{"formula": "hexagonal La2O3(0001) hydroxylated to 10.0 OH groups/nm²", "case": "C atom (bonded to H and 2 C; one of 3 alike) of intact adsorbed pyridine, coverage 0.83 per nm²", "xc": "r2SCAN ΔSCF on r2SCAN+rVV10 geometries", "remark": "not checked against measurements; one of several forms of this termination; the surface is metastable, as it has a lower form", "initial-state part of the C 1s shift (relative to C bonded to H and 2 C in gaseous pyridine, a mean over 3 such atoms) [eV]": 0.13}
{"formula": "hydroxylated α-Al2O3(0001), with 5.1 terminal OH and 5.1 bridging OH per nm²", "case": "C atom (bonded to O and 2 C; one of 2 alike) of intact adsorbed acetylacetone (enol), coverage 0.73 per nm²", "xc": "r2SCAN ΔSCF on r2SCAN+rVV10 geometries", "remark": "not checked against measurements; a bond of the surface opens", "initial-state part of the C 1s shift (relative to C bonded to O and 2 C in gaseous Hacac, C-O 1.25 Å, C-C 1.43 to 1.50 Å) [eV]": 1.99}